First-principles data

ordered SrS0.2Se0.8 [I4/mmm], (100) surface plane, 8.7 Å film | rMS-RPBEl | E_vac − E_VBM: 4.04 eV
Y2AuZn [Fm-3m], (110) surface, 10.0 Å film | HSE | DOS within ~0.2 eV of E_F: 0.423 states/eV per atom
Mg3Y3IrPt2 [P-62m] | MACE-MPA-0 (machine-learned potential) | volume: 21.3 Å³/atom
NaLaCoWO6 [P2_1/m], neutral missing cobalt atom (VCo), 40-atom cell | r²SCAN | total spin magnetic moment of the cell: 11 μB | maximum atom-resolved spin moment: 3.005 μB